Simulation summary

## Ge4Se3S (P-1, #2), Cu_{Ge}, ordered alloy, host site 2i (neighbors: 1 × S, 2 × Se, ⟨d⟩ = 2.53 Å)
HSE06 hybrid DFT results
distance from the Cu atom to its nearest neighbour, S (charge 0): 2.22 Å
displacement of the Cu atom from the lattice site (charge 0): 0.85 Å
distance from the Cu atom to its nearest neighbour, S (charge -1): 2.24 Å
displacement of the Cu atom from the lattice site (charge -1): 0.94 Å